amorphous InGaZnO4 (cooled at 3 K/ps), O atom (bonded to 1 In, 2 Ga and 1 Zn at 1.87 to 2.24 Å), defect-free, quenched sample 8 by r²SCAN with semicore states (remark: such values missed their lab check; a learned potential made the glass) => ¹⁷O quadrupole coupling constant (C_Q) -2.06 MHz